Computed values

| compound | space group | system | method | remark | result |
|---|---|---|---|---|---|
| Lu2Se2S | Fddd | - | rev-vdW-DF2 | - | mass per unit volume 7.01 g/cm^3; decomposition energy (negative if stable) 4 meV atom⁻¹ |
| cubic RuSi15C16 | I-43m | - | DFT (r2SCAN) | - | mass per unit volume 3.53 g/cm^3; decomposition energy (negative if stable) 126 meV atom⁻¹; cohesive energy of the solid 6.37 eV per atom |
| tetragonal ZrAuAl2 | P4/mmm | (110) slab | DFT (r2SCAN) | - | E_vac − E_F 3.9 eV |
| monoclinic Sr2Rh2Si | C2/c | - | DFT (r2SCAN) | - | shear modulus of elasticity 24 GPa; Young's modulus E 62 GPa |
| orthorhombic La3InTe6 | P21212 | - | DFT (r2SCAN) | - | net magnetization 0.0 μ_B/atom |
| VGa | P4/mmm | - | DFT (r2SCAN) | - | ΔE_f -0.3 eV per atom |
| orthorhombic Hf(CN2)2 | Pbcn | - | hybrid DFT (HSE06) | - | net magnetization 0.0 μ_B/atom |
| tetragonal ordered Mg0.75Cd0.25Te | P-4m2 | C_i | r²SCAN+rVV10 | - | C binding energy (one added atom) -5.09 eV; relaxation volume of one C interstitial 13.7 Å3; change in total cell magnetisation on addition of one carbon atom 2 μB |
| YRuO3 | Pnma | - | hybrid DFT (HSE06) | - | volume 11 A^3/atom |
| Na3SrMnN3 | R-3 | - | DFT (r2SCAN) | - | net magnetization 0.0 μ_B/atom |
| hexagonal β-CuSCN | - | As_S | the study of a defect (r²SCAN, against HSE06's band edges) | - | mid-gap defect formation energy in the most favourable chemical-potential limit 0.95 eV |
| HoMnO4 | I41/amd | - | r²SCAN+rVV10 | 4f levels left out | theoretical E_g 1.4 eV |
| orthorhombic BaGaN | Cmcm | - | r²SCAN+rVV10 | - | maximum zone-center phonon frequency without the nonanalytic correction 717 cm^-1 |
| AgCrF4 | P21/c | - | hybrid DFT (HSE06) | the magnetic order is undecided | net magnetization 0.0 μ_B/atom |
| orthorhombic ordered Hf0.25Ti0.75C | Cmmm | (201) slab, sites: 2 | RPA, on RPBE's structures | - | RPA adsorption energy of CO -0.78 eV |
| Ge2Te3 | P-31m | (10-13) surface | r²SCAN+rVV10 | - | E_vac − E_F 4.9 eV |
| ScP5 | P21/m | (10-2) surface | DFT (r2SCAN) | - | surface formation energy 0.8 J/m2 |
| rhombohedral TmBiTe3 | R3m | - | r²SCAN+U+rVV10 | 4f moments left out | net magnetization 0.0 μ_B/atom |
| Ti5O | C2/c | (20-1) surface | DFT (r2SCAN) | - | E_vac − E_F 4.5 eV |
| CaHf2Ir3 | P4/mmm | - | DFT (r2SCAN) | the magnetic order is undecided | net magnetization 0.0 μ_B/atom |
| B-type Dy2O3 | - | H_i | DFT (r2SCAN) | - | H binding energy (one added atom) -2.29 eV |
| tetragonal MgBeSe2 | I-42d | - | hybrid DFT (HSE06) | - | theoretical E_g (direct) 3.62 eV; theoretical SOC-corrected band gap 3.49 eV |
| tetragonal CaPt4Ga2 | P42/mnm | (310) slab | DFT (r2SCAN) | - | surface formation energy 1.5 J/m2 |
| orthorhombic Na2BaSi4 | Ima2 | - | DFT (r2SCAN) | - | mass per unit volume 2.68 g/cm^3; decomposition energy (negative if stable) -5 meV atom⁻¹; cohesive energy of the solid 3.51 eV per atom |